Calculated properties

At the r²SCAN level, AlS6ScY2 (space group No. 146) shows an energy above hull of 87 meV/atom, a cohesive energy of 5.35 eV/atom and a density of 3.36 g/cm³. According to r²SCAN+U, CaFe5O7 (space group P21/m) has a nearest neighbours (Fe–O) of 1.90 Å and a nearest neighbours (Ca–O) of 2.23 Å. According to r²SCAN, C3Ge3Sc2Ti4 (space group No. 15) has a nearest neighbours (Ti–C) of 2.11 Å, a nearest neighbours (Sc–C) of 2.28 Å and a nearest neighbours (Ti–Ge) of 2.76 Å. At the r²SCAN shifted to the HSE06 gap level, LiSr2AtO6 (space group C2/m) shows a refractive index at 589 nm (at 50° from c) of 2.02, a refractive index at 589 nm (along b) of 2.03 and a refractive index at 589 nm (at 14° from a) of 2.05. According to r²SCAN+rVV10, C16H30Al2N2O2 (space group P-1) has an elastic constant (C24) of -0.9 GPa, an elastic constant (C25) of 1.7 GPa, an elastic constant (C26) of 1.0 GPa, an elastic constant (C34) of 1.6 GPa, an elastic constant (C35) of 3.9 GPa and an elastic constant (C36) of -0.1 GPa. At the r²SCAN level, CdMgS2 (space group No. 160) shows a field gradient Vzz (Mg) of 0.057 ×10²¹ V/m², a field gradient's asymmetry (Mg) of 0.00, a quadrupole coupling size (Mg) of 0.276 MHz, a highest NQR line (Mg) of 0.083 MHz, a field gradient Vzz (Cd) of -0.38 ×10²¹ V/m² and a field gradient's asymmetry (Cd) of 0.00. At the r²SCAN+rVV10 shifted to the HSE06 gap level, BKS3Tl2 (space group No. 11) shows a refractive index at 589 nm (at 41° from a) of 2.52, a refractive index at 589 nm (at 47° from c) of 2.79 and a refractive index at 589 nm (along b) of 3.14. At the r²SCAN level, CuGa3La2 (space group No. 25) shows a permittivity at 633 nm (ε1) of 2.5 and a permittivity at 633 nm (ε2) of 11.